1. K2S (110) on top of Mg3BN3 (10-10): r2SCAN+rVV10 ideal work of separation (W_sep) 1.01 J/m^2, shortest distance across the interface 2.42 Å, interfacial dipole -0.655 eV
2. MgF2 (101)/tetragonal GeO2 (101) heterojunction, coincidence cell 2: r2SCAN+rVV10 with HSE06 band edges hole barrier from MgF2 into GeO2 -3.08 eV, electron barrier from GeO2 into MgF2 2.80 eV
3. two-layer TeO2: r2SCAN+rVV10 work of adhesion (W_ad) 0.436 J/m^2, shear stiffness 37.0 GPa/nm, gap between the layers' outermost nuclei 2.08 Å
4. vertical MoS2/PtTe2 heterostructure of monolayers: r2SCAN+rVV10 with HSE06 band edges (remark: this method failed a lab check: barrier for holes) hole barrier from PtTe2 into MoS2 1.61 eV
5. Zr8Te [P-6m2]: DFT-r2SCAN modulus of rigidity 39 GPa, modulus of elasticity in tension 104 GPa
6. Mg4Bi2O9 [P-3c1]: DFT-r2SCAN computed band gap 1.9 eV
7. P63/mmc C(0001) on I4/mmm PbF4(001): r2SCAN+rVV10 with HSE06 band edges (remark: this method failed a lab check: a barrier's change between two metals on one substrate) φ_Bn 0.0237 eV, φ_Bp 3.73 eV
8. TmAu (100) on top of ZnO (10-10): r2SCAN+rVV10 (remark: this method failed a lab check: work of separation) ideal work of separation (W_sep) 2.92 J/m^2
9. RuO2 (101) on top of SrNb2O6 (101): r2SCAN+rVV10 (remark: this method failed a lab check: work of separation) ideal work of separation (W_sep) 1.25 J/m^2
10. B2 AlCo [Pm-3m]: DFT-r2SCAN modulus of rigidity 137 GPa, modulus of elasticity in tension 327 GPa; vs measured: Young's modulus = 300 GPa (B2, 250 K)
11. (101)-oriented CoTaSi surface [Pnma], without spin polarization: DFT-PBEsol E_vac − E_F 4.3 eV
12. PdIn on ZnS (110): DFT-r2SCAN interface energy 0.871 J/m^2
13. film of Mo (110) on MoN (0001): r2SCAN+rVV10 separation work 4.98 J/m^2, W_ad (capped at 2γ_metal) 4.98 J/m^2, equilibrium contact angle 61.4 deg, interfacial separation 0.983 Å
14. P63mc ZnO(11-20) on P63/mmc K3P(10-10): r2SCAN+rVV10 ideal work of separation (W_sep) 0.894 J/m^2, shortest distance across the interface 2.24 Å, interfacial dipole 2.35 eV
15. CaF2 (111)/YF3 (101) heterojunction: r2SCAN+rVV10 with HSE06 band edges hole barrier from CaF2 into YF3 0.739 eV, electron barrier from YF3 into CaF2 -0.0821 eV
16. a-Ga2O3 in contact with GaN: DFT-r2SCAN (remark: a learned potential made the glass) insulator mass density ρ 4.99 g/cm3, optical dielectric constant of the insulator 3.40
17. SnS2 (0001)/6H SiC (0001)B heterojunction: r2SCAN+rVV10 with HSE06 band edges hole barrier from SnS2 into SiC -0.278 eV, electron barrier from SiC into SnS2 -0.910 eV
18. RbC8 [Fddd], partner: Mg(0001): DFT-r2SCAN r2SCAN work of adhesion to Mg(0001) 0.38 J/m^2
19. InGaN2 [Pna21], carriers: electrons: DFT-HSE06 HSE06 electron effective mass along the lightest direction 0.14 m0, HSE06 conduction-band effective mass in the heavy-mass direction 0.16 m0, assured m*_DOS,e (HSE06) 0.14 m0, N_v*K* (electrons, HSE06) 0.9, assured n-type complexity factor calculated with the HSE06 hybrid functional 0.9, minimum same-k energy spacing from the lowest conduction band to the next near the conduction band minimum in HSE06 2.84 eV
20. cubic ZnS (110) covered by LaNi2 (110): r2SCAN+rVV10 with HSE06 band edges (remark: this method failed a lab check: a barrier's change between two metals on one substrate) φ_Bn 1.29 eV, φ_Bp 2.12 eV
21. P63mc CdBr2(0001) [4H polytype] on Immm CsS(010): r2SCAN+rVV10 with HSE06 band edges hole barrier from CdBr2 into CsS -3.47 eV, electron barrier from CsS into CdBr2 -2.28 eV
22. P-3m1 Ta2C(10-10) on Pmc21 AlGaN2(010) [wurtzite (10-10)]: r2SCAN+rVV10 shortest distance across the interface 1.96 Å, interfacial dipole 0.204 eV
23. bcc W (110) on top of Gd2Sn2O7 (110): r2SCAN+rVV10 (remark: this method failed a lab check: work of separation) ideal work of separation (W_sep) 1.51 J/m^2
24. KZnF3 (100)/Sb2Se3 (100) heterojunction, coincidence cell 2: r2SCAN+rVV10 with HSE06 band edges hole barrier from KZnF3 into Sb2Se3 -2.43 eV, electron barrier from Sb2Se3 into KZnF3 2.60 eV
25. I41/amd HfSiO4(110) on P4/nmm BaHfN2(001): r2SCAN+rVV10 with HSE06 band edges hole barrier from HfSiO4 into BaHfN2 -6.09 eV, electron barrier from BaHfN2 into HfSiO4 -0.940 eV
26. InGaAs (50% In)–Al0.3125Ga0.6875As0.75Sb0.25 heterointerface, strained to In0.25Al0.75As (001): HSE06 with spin–orbit coupling electron barrier from In0.5Ga0.5As into Al0.3125Ga0.6875As0.75Sb0.25 0.595 eV, hole barrier from In0.5Ga0.5As into Al0.3125Ga0.6875As0.75Sb0.25 -0.0303 eV, computed band gap of In0.5Ga0.5As 0.727 eV, computed band gap of Al0.3125Ga0.6875As0.75Sb0.25 1.29 eV
27. P4mm BaTiO3(100) on Fm-3m BaS(100): r2SCAN+rVV10 with HSE06 band edges hole barrier from BaTiO3 into BaS -1.37 eV, electron barrier from BaS into BaTiO3 -1.15 eV
28. film of V (110) on baddeleyite-structured ZrO2 (111): r2SCAN+rVV10 interfacial separation 1.33 Å
29. NaF (100) on top of MgH2 (100): r2SCAN+rVV10 ideal work of separation (W_sep) 0.239 J/m^2, shortest distance across the interface 2.04 Å, interfacial dipole -1.81 eV
30. Ba3SiO5 (110)/AlGaN2 (100) [wurtzite (11-20)] heterojunction: r2SCAN+rVV10 with HSE06 band edges hole barrier from Ba3SiO5 into AlGaN2 -0.774 eV, electron barrier from AlGaN2 into Ba3SiO5 -0.223 eV
31. AuSn4 (010) on top of monoclinic HfO2 (11-1): r2SCAN+rVV10 shortest distance across the interface 2.14 Å, interfacial dipole 0.480 eV
32. Ca3BiN (100)/MgCN2 (01-12) heterojunction: r2SCAN+rVV10 with HSE06 band edges hole barrier from Ca3BiN into MgCN2 3.43 eV, electron barrier from MgCN2 into Ca3BiN -0.885 eV